Simulation summary

ωB97M-V/SMD//B3LYP-D4 predicts that the wet-etch step in which aqueous F⁻ breaks the Si-Ge bond of the SiGe cluster model Si(GeH₃)(OH)₂-GeH₃ (3 additional explicit water molecules, 1 M etchant, associative mechanism) (remark: this method missed its lab check; ωB97M-V's barriers for Ge and SiGe are far above those from measured etch rates) has a gas-phase electronic part of the Gibbs energy barrier at 25 °C of -111.0 kJ/mol, a continuum solvation part of the Gibbs energy barrier at 25 °C of 79.1 kJ/mol, a zero-point part of the Gibbs energy barrier at 25 °C of 13.7 kJ/mol, a thermal enthalpy part of the Gibbs energy barrier at 25 °C of -3.7 kJ/mol and an entropic (-TΔS) part of the Gibbs energy barrier at 25 °C of 63.1 kJ/mol.
ωB97M-V/SMD//B3LYP-D4 gives the aqueous cleavage of the Si-O bond of Si(OH)3-OAl(OH)3⁻ (a cluster model of a silicate of Al) by OH⁻ (3 further explicit waters, etchant at 1 mol/L, associative path) (remark: this method missed its lab check; continuum solvation is poor at so high a charge; the metal has fewer neighbors than in many solids, so may react far more easily than its film; the metal may hold too few waters; forms with a further bridge, which can be much lower, were left out) a gas-phase electronic part of the Gibbs energy barrier at 25 °C of 222.5 kJ/mol, a continuum solvation part of the Gibbs energy barrier at 25 °C of -238.3 kJ/mol, a zero-point part of the Gibbs energy barrier at 25 °C of 24.3 kJ/mol, a thermal enthalpy part of the Gibbs energy barrier at 25 °C of -8.1 kJ/mol and an entropic (-TΔS) part of the Gibbs energy barrier at 25 °C of 74.1 kJ/mol.
ωB97M-V/SMD//B3LYP-D4 predicts that the Zn-O bond-breaking reaction between HF and Zn(OH)(H₂O)₂-OIn(OH)₂(H₂O) in water (model cluster for oxides of In, Ga, Zn or Sn, including IGZO and ITO) (microsolvated by 3 extra waters, 1 mol/L etchant, metal binds the entering ligand first) (remark: this method missed its lab check; the metal has fewer neighbors than in many solids, so may react far more easily than its film; the metal may hold too few waters; ωB97M-V's barriers on metals are below measured ones; forms with a further bridge, which can be much lower, were left out) has a gas-phase electronic part of the Gibbs energy barrier at 25 °C of 44.2 kJ/mol, a continuum solvation part of the Gibbs energy barrier at 25 °C of -8.9 kJ/mol, a zero-point part of the Gibbs energy barrier at 25 °C of -1.8 kJ/mol, a thermal enthalpy part of the Gibbs energy barrier at 25 °C of -2.1 kJ/mol and an entropic (-TΔS) part of the Gibbs energy barrier at 25 °C of 4.1 kJ/mol.
ωB97M-V/SMD//B3LYP-D4 gives the aqueous cleavage of the Si-O bond of Si(OH)2F-OSiH3 (a cluster model of SiO2) by water (3 further explicit waters, in pure water, associative path) (remark: this method missed its lab check) a gas-phase electronic part of the Gibbs energy barrier at 25 °C of -8.1 kJ/mol, a continuum solvation part of the Gibbs energy barrier at 25 °C of 1.2 kJ/mol, a zero-point part of the Gibbs energy barrier at 25 °C of 10.5 kJ/mol, a thermal enthalpy part of the Gibbs energy barrier at 25 °C of -3.3 kJ/mol and an entropic (-TΔS) part of the Gibbs energy barrier at 25 °C of 51.5 kJ/mol.
ωB97M-V/SMD//B3LYP-D4 predicts that the aqueous-phase scission of the Si-C linkage by OH⁻ in the Si(CH₃)₃-CH₃ cluster representing an organosilicate low-κ dielectric (with 3 extra water molecules treated explicitly, 1 mol L⁻¹ etchant, direct pathway involving no adduct) (remark: this method missed its lab check; B3LYP-D4 and ωB97M-V disagree, so the saddle may be misplaced) has a gas-phase electronic part of the Gibbs energy barrier at 25 °C of 61.7 kJ/mol, a continuum solvation part of the Gibbs energy barrier at 25 °C of 43.4 kJ/mol, a zero-point part of the Gibbs energy barrier at 25 °C of 9.9 kJ/mol, a thermal enthalpy part of the Gibbs energy barrier at 25 °C of -2.6 kJ/mol and an entropic (-TΔS) part of the Gibbs energy barrier at 25 °C of 58.7 kJ/mol.
ωB97M-V/SMD//B3LYP-D4 gives the aqueous cleavage of the Ti-N bond of Ti(OOH)(OH)2-NHTi(OH)3 (a cluster model of titanium nitride in peroxide) by H2O2 (keeping its O-O bond) (3 further explicit waters, etchant at 1 mol/L, a path on which the metal first binds the new group) (remark: this method missed its lab check; the metal has fewer neighbors than in many solids, so may react far more easily than its film; the metal may hold too few waters; ωB97M-V's barriers on metals are below measured ones; forms with a further bridge, which can be much lower, were left out) a gas-phase electronic part of the Gibbs energy barrier at 25 °C of -19.4 kJ/mol, a continuum solvation part of the Gibbs energy barrier at 25 °C of 13.5 kJ/mol, a zero-point part of the Gibbs energy barrier at 25 °C of 6.5 kJ/mol, a thermal enthalpy part of the Gibbs energy barrier at 25 °C of 0.4 kJ/mol and an entropic (-TΔS) part of the Gibbs energy barrier at 25 °C of 53.2 kJ/mol.
ωB97M-V/SMD//B3LYP-D4 gives the aqueous cleavage of the Si-O bond of Si(OH)2-O in the ring Si(OH)2O(SiH2O)3 (a cluster model of SiO2) by HF (3 additional explicit water molecules, 1 M etchant, associative mechanism) (remark: this method missed its lab check) a gas-phase electronic part of the Gibbs energy barrier at 25 °C of 4.4 kJ/mol, a continuum solvation part of the Gibbs energy barrier at 25 °C of -16.4 kJ/mol, a zero-point part of the Gibbs energy barrier at 25 °C of 9.2 kJ/mol, a thermal enthalpy part of the Gibbs energy barrier at 25 °C of -2.9 kJ/mol and an entropic (-TΔS) part of the Gibbs energy barrier at 25 °C of 61.2 kJ/mol.
ωB97M-V/SMD//B3LYP-D4 gives H₃PO₄-induced indium–oxygen bond cleavage in [In(OH)₃–OSi(OH)₃]⁻ (a molecular model of indium silicate) in aqueous medium (microsolvated by 3 extra waters, 1 mol/L etchant, metal binds the entering ligand first) (remark: this method missed its lab check; the metal has fewer neighbors than in many solids, so may react far more easily than its film; the metal may hold too few waters; ωB97M-V's barriers on metals are below measured ones; forms with a further bridge, which can be much lower, were left out) a gas-phase electronic part of the Gibbs energy barrier at 25 °C of 104.9 kJ/mol, a continuum solvation part of the Gibbs energy barrier at 25 °C of -66.0 kJ/mol, a zero-point part of the Gibbs energy barrier at 25 °C of -2.7 kJ/mol, a thermal enthalpy part of the Gibbs energy barrier at 25 °C of -2.9 kJ/mol and an entropic (-TΔS) part of the Gibbs energy barrier at 25 °C of 5.6 kJ/mol.
ωB97M-V/SMD//B3LYP-D4 predicts that the Si-N cleavage reaction in silicon nitride wet etching by aqueous NH₂O⁻ (model cluster Si(OH)₃-NH₂) (3 additional explicit water molecules, 1 M etchant, associative mechanism) (remark: this method missed its lab check; ωB97M-V's Si-N barriers are far below those from measured etch rates) has a gas-phase electronic part of the Gibbs energy barrier at 25 °C of 45.2 kJ/mol, a continuum solvation part of the Gibbs energy barrier at 25 °C of -3.5 kJ/mol, a zero-point part of the Gibbs energy barrier at 25 °C of -4.7 kJ/mol, a thermal enthalpy part of the Gibbs energy barrier at 25 °C of -5.6 kJ/mol and an entropic (-TΔS) part of the Gibbs energy barrier at 25 °C of 13.3 kJ/mol.
ωB97M-V/SMD//B3LYP-D4 gives the oxidative attack of H₂O₂ on the Ge–Si bond of the GeF₃–SiH₃ cluster model of SiGe in water (stepwise oxidative pathway, 1 M etchant, 3 added explicit waters) (remark: this method missed its lab check; another path, with a much lower barrier, may be taken instead; ωB97M-V's barriers for Ge and SiGe are far above those from measured etch rates) a gas-phase electronic part of the Gibbs energy barrier at 25 °C of 118.1 kJ/mol, a continuum solvation part of the Gibbs energy barrier at 25 °C of -40.2 kJ/mol, a zero-point part of the Gibbs energy barrier at 25 °C of -8.3 kJ/mol, a thermal enthalpy part of the Gibbs energy barrier at 25 °C of 1.2 kJ/mol and an entropic (-TΔS) part of the Gibbs energy barrier at 25 °C of -3.8 kJ/mol.
ωB97M-V/SMD//B3LYP-D4 predicts that the aqueous cleavage of the Si-O bond of Si(OH)3-OH by HF with HCl (3 further explicit waters, etchant at 1 mol/L, its parts already together, associative path) (remark: this method missed its lab check) has a gas-phase electronic part of the Gibbs energy barrier at 25 °C of -59.1 kJ/mol, a continuum solvation part of the Gibbs energy barrier at 25 °C of 42.5 kJ/mol, a zero-point part of the Gibbs energy barrier at 25 °C of 18.1 kJ/mol, a thermal enthalpy part of the Gibbs energy barrier at 25 °C of -2.6 kJ/mol and an entropic (-TΔS) part of the Gibbs energy barrier at 25 °C of 56.9 kJ/mol.
ωB97M-V/SMD//B3LYP-D4 predicts that F⁻-mediated aqueous Si–N bond hydrolysis in the Si(NHSiH₃)₂F-NHSiH₃ cluster model of SiN_x (3 additional explicit water molecules, 1 M etchant, associative mechanism) (remark: this method missed its lab check; ωB97M-V's Si-N barriers are far below those from measured etch rates) has a gas-phase electronic part of the Gibbs energy barrier at 25 °C of -51.8 kJ/mol, a continuum solvation part of the Gibbs energy barrier at 25 °C of 42.7 kJ/mol, a zero-point part of the Gibbs energy barrier at 25 °C of 11.6 kJ/mol, a thermal enthalpy part of the Gibbs energy barrier at 25 °C of -2.6 kJ/mol and an entropic (-TΔS) part of the Gibbs energy barrier at 25 °C of 61.6 kJ/mol.
ωB97M-V/SMD//B3LYP-D4 predicts that the neutral hydrolysis of the Ge–H bond of SiGe in aqueous media (cluster model: Ge(SiH₃)(OH)₂–H) (associative reaction in pure water with 3 more waters included explicitly) (remark: this method missed its lab check; ωB97M-V's barriers for Ge and SiGe are far above those from measured etch rates) has a gas-phase electronic part of the Gibbs energy barrier at 25 °C of 81.8 kJ/mol, a continuum solvation part of the Gibbs energy barrier at 25 °C of 19.8 kJ/mol, a zero-point part of the Gibbs energy barrier at 25 °C of -5.8 kJ/mol, a thermal enthalpy part of the Gibbs energy barrier at 25 °C of -2.9 kJ/mol and an entropic (-TΔS) part of the Gibbs energy barrier at 25 °C of 48.9 kJ/mol.
ωB97M-V/SMD//B3LYP-D4 predicts that the aqueous cleavage of the Ge-Si bond of Ge(OSiH3)3-SiH3 (a cluster model of SiGe under its native oxide) by F⁻ (3 further explicit waters, etchant at 1 mol/L, associative path) (remark: this method missed its lab check; B3LYP-D4 and ωB97M-V disagree, so the saddle may be misplaced; ωB97M-V's barriers for Ge and SiGe are far above those from measured etch rates) has a gas-phase electronic part of the Gibbs energy barrier at 25 °C of 10.9 kJ/mol, a continuum solvation part of the Gibbs energy barrier at 25 °C of 74.2 kJ/mol, a zero-point part of the Gibbs energy barrier at 25 °C of 8.3 kJ/mol, a thermal enthalpy part of the Gibbs energy barrier at 25 °C of -6.3 kJ/mol and an entropic (-TΔS) part of the Gibbs energy barrier at 25 °C of 72.8 kJ/mol.
ωB97M-V/SMD//B3LYP-D4 gives aqueous Ga-O scission with OH⁻ as the etching species (Ga(OH)F(H₂O)-OGa(OH)₂(H₂O) cluster for Ga₂O₃) (with 3 extra water molecules treated explicitly, 1 mol L⁻¹ etchant, via hydrolysis) (remark: this method missed its lab check; the metal has fewer neighbors than in many solids, so may react far more easily than its film; the metal may hold too few waters; ωB97M-V's barriers on metals are below measured ones; forms with a further bridge, which can be much lower, were left out) a gas-phase electronic part of the Gibbs energy barrier at 25 °C of 18.0 kJ/mol, a continuum solvation part of the Gibbs energy barrier at 25 °C of 4.3 kJ/mol, a zero-point part of the Gibbs energy barrier at 25 °C of -2.4 kJ/mol, a thermal enthalpy part of the Gibbs energy barrier at 25 °C of -2.7 kJ/mol and an entropic (-TΔS) part of the Gibbs energy barrier at 25 °C of 5.6 kJ/mol.
ωB97M-V/SMD//B3LYP-D4 predicts that the aqueous cleavage of the Si-O bond of Si(OSiH3)2Cl-OSiH3 (a cluster model of SiO2) by H3PO4 (3 further explicit waters, etchant at 1 mol/L, associative path) (remark: this method missed its lab check) has a gas-phase electronic part of the Gibbs energy barrier at 25 °C of -62.2 kJ/mol, a continuum solvation part of the Gibbs energy barrier at 25 °C of 63.5 kJ/mol, a zero-point part of the Gibbs energy barrier at 25 °C of 5.7 kJ/mol, a thermal enthalpy part of the Gibbs energy barrier at 25 °C of -7.1 kJ/mol and an entropic (-TΔS) part of the Gibbs energy barrier at 25 °C of 79.4 kJ/mol.